Calculated properties

According to r2SCAN, WReFeB₆ [Pnma] (remark: the magnetic order is undecided) has a maximum local moment m_max of 1.49 μ_B, a μ_0M_s of 0.00 T, an absolute spin polarisation at the Fermi level of 0.00 % and an energy gain of the FM state over the most stable alternative spin configuration of -1 meV per magnetic atom. At the r2SCAN+rVV10 level, V2MoSe6 [C2/m] shows a maximum local moment m_max of 0.86 μ_B, a μ_0M_s of 0.00 T, an absolute spin polarisation at the Fermi level of 0.00 % and an energy gain of the FM state over the most stable alternative spin configuration of -16 meV per magnetic atom. At the r2SCAN level, MgTiNb2 [Ibam] (remark: the magnetic order is undecided) shows a maximum local moment m_max of 0.46 μ_B, a μ_0M_s of 0.00 T, an absolute spin polarisation at the Fermi level of 0.00 % and an energy gain of the FM state over the most stable alternative spin configuration of -2 meV per magnetic atom. At the r2SCAN level, Y₂Ti₃B₂ [Pmmn] shows a maximum local moment m_max of 1.00 μ_B, a μ_0M_s of 0.00 T, an absolute spin polarisation at the Fermi level of 0.00 % and an energy gain of the FM state over the most stable alternative spin configuration of -11 meV per magnetic atom. According to r2SCAN+U, Ni2HfO4 [Pnma] has a maximum local moment m_max of 1.65 μ_B, a μ_0M_s of 0.00 T and an energy gain of the FM state over the most stable alternative spin configuration of -8 meV per magnetic atom. At the r2SCAN level, FeRuPt₂ [I4/mmm] shows a maximum local moment m_max of 3.37 μ_B, a μ_0M_s of 0.86 T, an absolute spin polarisation at the Fermi level of 24 % and an energy gain of the FM state over the most stable alternative spin configuration of 14.2 meV per magnetic atom. According to r2SCAN, Rb₂CoO₃ [Cmce] has a maximum local moment m_max of 2.75 μ_B, a μ_0M_s of 0.00 T and an energy gain of the FM state over the most stable alternative spin configuration of -311 meV per magnetic atom. According to r2SCAN+U, Y₅V₂O₁₂ [P1̄] has a maximum local moment m_max of 0.40 μ_B, a μ_0M_s of 0.00 T and an energy gain of the FM state over the most stable alternative spin configuration of -4 meV per magnetic atom. At the r2SCAN+U+rVV10 level, Li9ZnFe10Se12S8 [I-4] shows a maximum local moment m_max of 3.70 μ_B, a μ_0M_s of 0.01 T and an energy gain of the FM state over the most stable alternative spin configuration of -277 meV per magnetic atom. According to r2SCAN, Cd₃Cr₉TeS₁₅ [P1] has a maximum local moment m_max of 3.29 μ_B, a μ_0M_s of 0.59 T and an energy gain of the FM state over the most stable alternative spin configuration of 9 meV per magnetic atom. According to r2SCAN, ScFeAl2 [Cmcm] (remark: the magnetic order is undecided) has a maximum local moment m_max of 2.34 μ_B, a μ_0M_s of 0.00 T, an absolute spin polarisation at the Fermi level of 0.00 % and an energy gain of the FM state over the most stable alternative spin configuration of -4 meV per magnetic atom. At the r2SCAN level, CuPd2F6 [P21/c] shows a maximum local moment m_max of 1.34 μ_B and an energy gain of the FM state over the most stable alternative spin configuration of -72 meV per magnetic atom. At the r2SCAN level, Fe4Si7 [P-4c2] shows a maximum local moment m_max of 1.37 μ_B, a μ_0M_s of 0.36 T, an absolute spin polarisation at the Fermi level of 100 % and an energy gain of the FM state over the most stable alternative spin configuration of 19 meV per magnetic atom. According to r2SCAN+U, NaMg5Ni2O8 [Immm] (remark: the magnetic order is undecided) has a maximum local moment m_max of 1.70 μ_B, a μ_0M_s of 0.23 T and an energy gain of the FM state over the most stable alternative spin configuration of 2 meV per magnetic atom. At the r2SCAN+U+rVV10 level, Co₂HfSnO₆ [Ibca] shows a maximum local moment m_max of 2.59 μ_B, a μ_0M_s of 0.00 T and an energy gain of the FM state over the most stable alternative spin configuration of -12 meV per magnetic atom. At the r2SCAN+rVV10 level, HfTiSbSe₆ [P2₁/m] (remark: the magnetic order is undecided) shows a maximum local moment m_max of 0.11 μ_B, a μ_0M_s of 0.00 T, an absolute spin polarisation at the Fermi level of 23 % and an energy gain of the FM state over the most stable alternative spin configuration of 1 meV per magnetic atom.